According to BEEF-vdW on rev-vdW-DF2 geometries, an ordered monolayer of the phosphonic acid C18H39O3P (R-PO(OH)2 → RPO3* + H2, R = octadecyl) on adsorbate-free Ni(111) surface (grafting density 3.21 molecules/nm², 1 per simulation cell) (remark: not checked against measurements; uncertain by about 0.2 μB) has a change in the ferromagnetic slab's spin moment on coating of 0.5 μB per molecule.